Antisite Si on the B sublattice in okayamalite (Ca2SiB2O7) was studied in r2SCAN with HSE06 band edges, where its ε(+/−) − Ev equals 5.50 eV, its Ec − ε(+/−) equals 2.22 eV, its ε(−/3−) − Ev equals 6.49 eV and its Ec − ε(−/3−) equals 1.23 eV.
Within HSE06, As vacancy in chalcopyrite Ga2AsP (I-42d) (remark: further charges may be stable) is found to have an ε(3+/+) − Ev of 0.14 eV, an Ec − ε(3+/+) of 1.91 eV, an ε(+/−) − Ev of 1.05 eV, an Ec − ε(+/−) of 1.00 eV, an ε(−/2−) − Ev of 1.83 eV and an Ec − ε(−/2−) of 0.22 eV.